Calculated properties

InScAl2N4 (Pmm2) | DFT (PBE) | minimum optical phonon frequency ω$_{min}$ at the Γ point (imaginary modes negative) -285.1 cm⁻¹
LaBiAl2O6 (R32) | SevenNet-l3i5 (machine-learned potential) | minimum optical phonon frequency ω$_{min}$ at the Γ point (imaginary modes negative) -89.27 cm⁻¹
ZrVRe (Imma) | PET-OMAD-S (machine-learned potential) | minimum optical phonon frequency ω$_{min}$ at the Γ point (imaginary modes negative) 133.4 cm⁻¹
GaScN$_2$ (P3m1, No. 156), keeping the GaAlN$_2$ lattice | r2SCAN meta-GGA | minimum optical phonon frequency ω$_{min}$ at the Γ point (imaginary modes negative) 111.6 cm⁻¹